{"formula": "CsCuCl3", "sg": "P-1", "xc": "r2SCAN+rVV10", "computed energy band gap [eV]": 0.60, "lab value": "CsCuCl3 (hexagonal, P6122): optical gap = 2.2 eV (film, 298 K, direct, UV-Vis Tauc plot)"}
{"formula": "simple cubic Bi", "sg": "Pm-3m", "xc": "r2SCAN+rVV10", "computed energy band gap [eV]": 0.00, "lab value": "Bi (phase not stated): band gap = 0.8 eV (monolayer, planar honeycomb bonded to SiC(0001), topologically nontrivial gap)"}